Computed values

ωB97X-D3(BJ) predicts that gaseous Cr(CO)4(N2) (name: tetracarbonyl(dinitrogen)chromium) has a ZPE of 1.152 eV.
r2SCAN gives an O atom (bonded to 2 In and 2 Ga; 2.70 Å from the defect) at interstitial H (charge -1; as a hydroxyl; nearest metals Ga at 2.4 Å, Ga at 2.5 Å, In at 2.6 Å, Ga at 2.7 Å and In at 2.9 Å) in amorphous In-Ga-Zn oxide (In:Ga:Zn = 2:3:1) (remark: such values missed their lab check; a learned potential made the glass; it may ionize in a larger cell; metals trap two of the electrons, and in HSE06 such forms are almost never as stable as charge +1; the sign means little, as η is near 1) a ¹⁷O quadrupolar coupling constant C_Q of 3.11 MHz and a quadrupolar asymmetry of 0.95.
harmonic transition-state theory on r²SCAN+rVV10//rev-vdW-DF2 gives the reaction Hf(CH2)(CH3)Cp2* → Hf(CH3)Cp2* + CH2* on Hf/N-terminated HfN(100) (remark: the same calculation in rev-vdW-DF2 missed its lab check on barriers) a base-10 logarithm of the forward reaction rate constant in s⁻¹ at 200 °C of 0.7, a base-10 logarithm of the forward reaction rate constant in s⁻¹ at 300 °C of 2.6, a base-10 logarithm of the forward reaction rate constant in s⁻¹ at 400 °C of 3.9 and a log10 k_b (s⁻¹ per site, unit coverages) at 300 °C of 4.5.
r²SCAN+rVV10 gives the reaction O-TiCl3* + H2O → O-TiCl2(OH)* + HCl (co-reactant's ligand exchange; following O-H* + TiCl4 → O-TiCl3* + HCl; the grafted Ti is bonded to one O and two OH of the surface) on (0001) surface of α-Al₂O₃, hydroxylated with 15.3 bridging OH per nm² (1.37 nm² cell) a Ti–O interatomic distance for the new bond in the product structure of 1.83 Å.
HSE06 predicts that the Mg(Si)–P(Si) complex in 4H-SiC (4H polytype, charge +1, spin 1, on the quasi-cubic site of Si and the quasi-cubic site of Si, about C1 symmetry, nucleus: P with 4 C at 1.75 to 1.83 Å, part of the defect, 3.79 Å from the atom with the most spin) has a local spin population from Voronoi analysis of 0.001 electrons, a local p-channel spin population (PAW-sphere projection) of -0.001 electrons and a d contribution to the site's PAW-sphere spin magnetisation of 0.002 electrons.
LAK on r²SCAN geometries gives an O atom (bonded to 2 Ga and 2 Zn; to 2 Ga and 1 Zn without the defect; 2.66 Å from the defect) at an O vacancy holding two H (charge 0; as two H on metals; the missing O was bonded to 2 Ga and 1 Zn; nearest metals Ga at 1.8 Å, Ga at 2.1 Å, Zn at 2.1 Å, Ga at 3.5 Å and Zn at 3.7 Å) in amorphous gallium zinc oxide with an atomic Ga:Zn ratio of 1:1 (remark: such values missed their lab check; a learned potential made the glass; the sign means little, as η is near 1) a ¹⁷O quadrupolar coupling constant C_Q of 2.55 MHz.
PBEsol on r²SCAN+rVV10 geometries predicts that a shorted capacitor of polar (Pca21) HfO2 (001) between Mo(110) electrodes (8 cation planes thick, bcc Mo strained to fit the film, abrupt single-domain model, polarization counted from cubic fluorite, with 1/2 N added for each outermost cation at its top interface, at the top electrode) (remark: the same calculation in r2SCAN+rVV10 missed its lab check; includes any change in the interface's bonding) has a change in electron Schottky barrier height on polarization reversal (P away from minus toward the electrode) of 0.07 eV.
transition-state theory with Eckart tunneling on PBE0-D3(BJ)//ωB97X-D3(BJ) predicts that the vapor-phase conversion of GeH₃CH₂CH₃ and Zn(C₂H₅)₂ into GeH₂(CH₂CH₃)₂ and ZnH(C₂H₅) by exchange of ligands (remark: not checked against measurements) has a log10 of the high-pressure-limit rate constant (cm³ molecule⁻¹ s⁻¹) at 100 °C of -34.0, a log10 of the high-pressure-limit rate constant (cm³ molecule⁻¹ s⁻¹) at 200 °C of -30.2, a log10 of the high-pressure-limit rate constant (cm³ molecule⁻¹ s⁻¹) at 300 °C of -27.7 and a log10 of the high-pressure-limit rate constant (cm³ molecule⁻¹ s⁻¹) at 400 °C of -25.9.
HSE06 on r²SCAN geometries predicts that an O atom (bonded to 2 In and 1 Zn; 3.38 Å from the defect) at interstitial H (charge -1; as a hydroxyl; nearest metals Ga at 2.6 Å, In at 2.7 Å, In at 2.7 Å, Zn at 2.8 Å and Zn at 2.8 Å) in amorphous multicomponent oxide with In, Ga and Zn cations in a mole ratio of 3:1:2 (remark: such values missed their lab check; a learned potential made the glass; metals trap two of the electrons, and in HSE06 such forms are almost never as stable as charge +1; includes a lasting rearrangement of the glass) has a ¹⁷O quadrupolar coupling constant C_Q of 5.13 MHz.
LAK on r²SCAN geometries predicts that an O vacancy holding one H (charge 0; with one electron trapped on metals) in amorphous multicomponent oxide with In, Ga and Zn cations in a mole ratio of 2:1:3 (remark: not checked against measurements; a learned potential made the glass; such forms are almost never the stable ones; most sites may ionize in a larger cell; some sites aren't minima in HSE06; some sites have a separate and much higher structure than the next lower charge's) has an rms width of the whole ESR spectrum from In, Ga and H hyperfine splittings (mean of 10 sites) of 238.5 mT, a total In, Ga and H hyperfine broadening of the ESR signal (1σ), lowest of 10 sites of 14.5 mT, a largest overall EPR linewidth (standard deviation) from In, Ga and H hyperfine interactions across 10 sites of 550.8 mT and a 1σ spread among 10 sites in the standard deviation of the whole electron spin resonance pattern due to indium, gallium and hydrogen hyperfine splittings of 185.1 mT.
r2SCAN predicts that the N(Se)–V(Se) complex in ZnSe (in its lowest form at each charge) (remark: not checked against measurements) has a (1+/1-) level relative to the valence band maximum of 1.32 eV, a pressure coefficient of ε(+1/-1) − E_V of -139 meV/GPa and a pressure dependence of the (+1/-1) level depth below E_C, d(E_C − E_T)/dP of 205 meV/GPa.
r²SCAN with semicore states gives an O atom (bonded to 2 In, 1 Ga and 1 Zn at 1.93 to 2.27 Å) in amorphous multicomponent oxide with In, Ga and Zn cations in a mole ratio of 3:2:1 (defect-free, quenched sample 7) (remark: such values missed their lab check; a learned potential made the glass) a ¹⁷O quadrupolar coupling constant C_Q of 3.19 MHz.
r²SCAN+rVV10 gives a surface Zn atom (bonded to 3 F and O, and to Cl of the adsorbate; 1.3 Å below the adsorbate-free surface's top heavy atom) beside intact adsorbed MoO2Cl2 on fluorinated wurtzite ZnO(10-10) slab, 11.9 F per nm² (coverage 0.75 per nm²) (remark: the surface is metastable, as it has a lower form; partly dissociated, with a bond stretched by over 18%; at best metastable, as a reacted form is lower; a bond of the surface opens) a distance from Zn to its nearest bonded F neighbour of 1.94 Å, a maximum bond distance r_max(Zn–F) of 2.11 Å, a bonded Zn–O distance of 2.10 Å and a distance from surface Zn to the bonded Cl atom of the adsorbate of 2.36 Å.
optB88-vdW//rev-vdW-DF2 predicts that the reaction RhCl(CO)* → RhCl* + CO* on Rh(211) precovered with 15.0 O per nm² (1.07 nm² cell) (remark: the same calculation in rev-vdW-DF2 missed its lab check on clean surfaces' barriers; the surface itself rearranges; the layer rearranges into a higher form than its reference, and a lower one may exist; an adsorbed state may be short-lived; the search may have missed a lower arrangement of the layer) has a reverse activation barrier from the separately adsorbed products of 1.52 eV.
rev-vdW-DF2 predicts that an ordered monolayer of the amine C12H27N (R-NH2 → RNH2*, R = dodecyl) on bare Ni(111) (5.5 molecules per nm², 2 per cell) has a N_gauche in the tails of 0 per cell, an average number of bonds anchoring the adsorbate to the surface of 1 per molecule and an average N–Ni bond length (molecule–surface) of 2.05 Å.
r²SCAN on HSE06 geometries gives the Mn(Ga)–V(N) complex in GaN (charge 0, spin 5/2, about Cs symmetry, nucleus: Ga with 4 N at 1.92 to 1.97 Å, 3.25 Å from the atom with the most spin, mean of 2 alike) (remark: the isotropic part lacks core polarization; in a test radical the isotropic part was over 25% off the all-electron value) an A_iso(⁶⁹Ga) of 9.70 MHz and a ⁶⁹Ga anisotropic hyperfine parameter b (A∥ = a + 2b) of 0.69 MHz.